[r2SCAN] YAsTe (Pnma, no. 62): magnetic moment = 0.0 μ_B/atom
[r2SCAN] Th2SiS (I4_1/amd, no. 141): magnetic moment = 0.0 μ_B/atom
[HSE06+D3] PbBiO2I (I4mm): magnetic moment = 0.0 μ_B/atom
[r2SCAN] Pr2NiSn6 (Amm2) (remark: 4f moments left out): magnetic moment = 0.0 μ_B/atom